DFT results

3C-SiC in F-43m, Sc on Si's site, charge -1
functional: DFT (PBEsol)
remark: from a small supercell, whose images affect the defect strongly
distance from Sc to C (the 4 nearest C): 2.09 Å
stretching force constant between Sc and C (the 4 nearest C): 11.1 eV/Å²